Relaxed structures from a DFT study of the aqueous cleavage of the Al-N bond of Al(OH)2(H2O)-NHAl(OH)2(H2O) (a cluster model of AlN) by HCl; 3 further explicit waters, its parts already together

They can include metastable forms and fragments. Learned potentials proposed many of the starting structures.

An intermediate (2 Al, 1 Cl, 16 H, 1 N and 9 O atoms, singlet), relaxed in B3LYP-D4 in a continuum of water:
29
pbc="F F F"
O 0.146 2.745 -1.326
Al 0.642 2.149 0.261
O 2.164 1.221 0.246
O 0.597 3.435 1.439
N -0.601 0.736 0.471
Al -0.75 -0.737 -0.877
O -2.482 -1.072 -0.415
O 1.151 -0.512 -1.419
O -1.173 0.683 -2.197
Cl -0.84 -2.307 -2.648
O 2.014 -1.04 1.785
O -0.037 -2.047 0.405
O -2.323 -2.481 1.813
H 0.679 3.37 -1.834
H 3.013 1.666 0.12
H 0.982 3.273 2.31
H -1.544 1.136 0.521
H -0.471 0.299 1.388
H -2.949 -1.623 -1.057
H 1.731 0.072 -0.843
H -0.664 1.543 -2.036
H -1.032 0.43 -3.124
H -2.548 -1.906 1.021
H 2.844 -1.538 1.74
H 1.639 -1.327 -1.612
H -0.725 -2.327 1.061
H 0.76 -1.742 0.93
H 2.182 -0.199 1.292
H -2.406 -1.901 2.585

The products' complex (2 Al, 1 Cl, 16 H, 1 N and 9 O atoms, singlet), relaxed in B3LYP-D4 in a continuum of water:
29
pbc="F F F"
O -2.308 -1.615 -0.809
Al -0.804 1.374 0.926
O -0.223 0.223 2.158
O -0.94 0.645 -0.783
N -2.708 0.76 1.288
Al 2.441 -0.801 -1.497
O 1.095 0.071 -2.234
O 2.73 0.133 -0.036
O 3.886 -0.889 -2.469
Cl 1.802 -2.85 -0.961
O -0.634 -2.292 1.219
O 0.999 1.958 0.413
O -1.328 3.033 1.233
H -1.746 -1.987 -0.078
H -3.001 1.077 2.216
H 3.157 -0.267 0.734
H -0.114 0.467 -1.361
H -2.837 -0.255 1.276
H 0.822 -0.162 -3.132
H -2.127 -2.17 -1.583
H 1.399 2.664 0.943
H 3.898 -1.472 -3.24
H -3.388 1.149 0.627
H -0.467 -1.385 1.595
H 0.163 -2.489 0.695
H -1.513 -0.174 -0.882
H 0.723 0.261 2.355
H 1.716 1.241 0.276
H -0.692 3.749 1.11

The reactants' complex (2 Al, 1 Cl, 16 H, 1 N and 9 O atoms, singlet), relaxed in B3LYP-D4 in a continuum of water:
29
pbc="F F F"
O 2.76 0.295 0.341
Al 1.132 -0.113 -0.298
O -0.517 -0.605 -1.232
O 1.542 -2.065 -0.337
N 0.526 1.77 -0.414
Al -1.135 2.271 0.371
O -2.225 1.2 -0.525
O -1.07 1.733 2.057
O -1.488 3.98 0.311
Cl -0.923 -3.682 -1.162
O -1.303 -2.534 1.731
O 0.303 -0.418 1.434
O 1.87 -0.028 -2.177
H 2.804 -0.278 -2.274
H -1.31 -0.024 -0.99
H 1.984 -2.422 0.451
H 0.822 -2.712 -0.572
H 1.274 2.342 -0.011
H 0.515 2.032 -1.405
H -0.698 2.332 2.719
H -1.548 4.407 -0.554
H 3.244 -0.401 0.803
H 1.383 -0.489 -2.88
H -2.223 -2.26 1.871
H -1.302 -2.976 0.849
H -0.307 -1.202 1.534
H -0.185 0.369 1.824
H -0.811 -1.547 -1.263
H -3.117 1.024 -0.199
